First-principles data

Compound & Symmetry & Case & Method & Remark & Result & experiment \\
\hline
InAgCa & No. 139 & - & r²SCAN & - & calculated density 5.551 g/cm^3; mean NN distance 2.979 Å; a-axis length 4.687 Å; lattice parameter c 14.31 Å; average nearest-neighbor distance at the 8-coordinate Ag site 3.047 Å & - \\
Ge3O4 & No. 14 & ε_[001] = -0.75%, uniaxial & r²SCAN+rVV10 & without LO-TO splitting & top zone-centre optical mode 801 cm⁻¹ & - \\
CdSe & Fm-3m & +2% biaxial strain in the (001) plane & HSE06 & doubtful & calculated lowest direct band-gap energy E_dir 1.766 eV & unstrained CdSe (P63mc): band gap 1.7 eV (300 K) \\
BSe & No. 42 & - & rev-vdW-DF2 & - & mean atomic volume 16.5 A^3/atom & - \\